compound & space group & case & functional & remark & result \\
\hline
Ag9In2Ga & P4/mmm & neutral In interstitial, 24-atom cell & r2SCAN & doubtful & mean density of states in a window of roughly ±0.4 eV centred on EF 0.259 states/eV per atom \\
SrZn2Al2 & I4/mmm & (100) slab, film thickness 8.4 Å & r2SCAN & - & work function φ 3.68 eV \\
MgSc2Al9 & P4/mmm & neutral Mg-on-Sc antisite, 48-atom supercell, elemental reference states & LDA & doubtful: it includes the strain energy of another functional's geometry & defect formation enthalpy ΔHf 2.34 eV \\
LaAu4 & I4/mmm & - & HSE06 & doubtful: it includes the strain energy of another functional's geometry & heat of formation -0.58 eV per atom \\
Cs3KNa2P3H3 & R3 & - & r2SCANh & - & calculated band gap 1.82 eV \\
InSe2 & C2/m & ultrathin sheet, 3 ML & HSE03 & - & calculated band gap 0.87 eV \\
CrRh2 & I41/amd & (001) slab, film thickness 16.9 Å & r2SCAN & doubtful: it includes the strain energy of another functional's geometry & specific surface energy 2.42 J/m² \\
Mo5Ir4Rh & P4/mmm & (110) slab, film thickness 7.7 Å & PBEsol & - & mean density of states in a window of roughly ±0.2 eV centred on EF 1.007 states/eV per atom \\
PdPtSb2 & P-3m1 & (10-10) slab, film thickness 7.1 Å & rev-vdW-DF2 & - & mean density of states in a window of roughly ±0.2 eV centred on EF 0.695 states/eV per atom \\
BaCuAs & P63/mmc & neutral As-on-Cu antisite, 24-atom cell, from the pure elements & PET-MAD-S 1.6 (machine-learned potential) & - & defect formation enthalpy ΔHf 0.11 eV \\
AgCu3 & P4/mmm & (110) slab, film thickness 5.7 Å & PBEsol & - & specific surface energy 1.50 J/m² \\
Nb2Ge & I4/mcm & Ti substituting for Nb, 1 in 16 & PBEsol & - & substitution energy -0.41 eV \\